* MoTiSi$_2$ [P-6m2, No. 187]: DFT (PBE) (remark: without LO-TO splitting) highest zone-center phonon 419 cm⁻¹